Computed values

Compound  Space group  Theory  Result
BiZnAsBr$_2$  Pm  r2SCAN+D4, averaged at 300 K  ⟨m$_h$*⟩ 0.31 m_e
(HF)3(NF3)  R-3  hybrid DFT (HSE06)  calculated minimum direct band gap 9.21 eV
cesium gallium hydride (CsGaH$_4$)  P4$_2$/nmc  DFT (r2SCAN)  magnetic moment 0.0 μ_B/atom
magnesium technetium phosphide (MgTcP)  P4/nmm  r2SCAN, Reuss's bound at 300 K  bulk modulus (Reuss bound) at room temperature calculated with r²SCAN 125.4 GPa
NbO$_2$I  Pnma  r2SCAN+D4  calculated minimum direct band gap 1.35 eV
strontium mercury bismuth hydride (SrHgBiH)  P3m1  DFT (r2SCAN)  volume 25 A^3/atom
Ba3BiN  P63/mmc  r2SCAN+rVV10  crystal density 6.30 g cm⁻³; formation energy ΔE$_{cp}$ relative to the most competing phases -159 meV/atom; atomization energy per atom 3.89 eV/atom
NbPt2  Immm  DFT-PBEsol  intrinsic resistivity at 300 K 11 μΩ cm
CaGeTe$_2$  Fd$\bar{3}$m  r2SCAN+rVV10  conduction-band effective mass 0.44 m_e
RaPt2  Fd-3m  DFT (r2SCAN)  solar absorptance of a flat surface 49 %; LSPR quality factor −ε′/ε″ (λ = 633 nm) 0.00; optical reflectance for 633 nm light 54 %; visible light transmittance of a film 10 nm thick 20 %
Cr$_3$Pt intermetallic  Pm$\bar{3}$n  DFT (r2SCAN)  formation enthalpy -0.1 eV/atom
magnesium titanium boride (Mg$_3$Ti$_2$B$_{10}$)  P6/mmm  DFT (r2SCAN)  logarithmic moment ω$_{log}$ of the Eliashberg spectral function at the r2SCAN level 61.7 meV; clean-limit London penetration depth (r2SCAN) 51 nm; clean-limit coherence length (r2SCAN) 386 nm; superconducting gap variation over the Fermi surface (r2SCAN) 266 %; λ⟨ω²⟩ (r2SCAN) 1942 meV²